1. rhombohedral AcTlNa₂Br₆ (No. 146): r²SCAN + SOC valence-band spin splitting 11 meV, k-linear spin-splitting coefficient of the valence band 0.09 eV Å, conduction-electron spin splitting 120 meV, linear spin-splitting coefficient of the conduction band 0.54 eV Å
2. triclinic C₁₄H₃₂I₄P₂Se₂ (No. 2): r²SCAN + SOC valence-band spin splitting 0.00 meV, k-linear spin-splitting coefficient of the valence band 0.00 eV Å, conduction-electron spin splitting 0.00 meV, linear spin-splitting coefficient of the conduction band 0.00 eV Å
3. kukharenkoite-(La) (Ba₂LaC₃O₉F): r²SCAN + SOC valence-band spin splitting 0.00 meV, k-linear spin-splitting coefficient of the valence band 0.00 eV Å, conduction-electron spin splitting 0.00 meV, linear spin-splitting coefficient of the conduction band 0.00 eV Å
4. C8H4FNO2 (P21/c): r²SCAN + SOC valence-band spin splitting 0.00 meV, k-linear spin-splitting coefficient of the valence band 0.00 eV Å, conduction-electron spin splitting 0.00 meV, linear spin-splitting coefficient of the conduction band 0.00 eV Å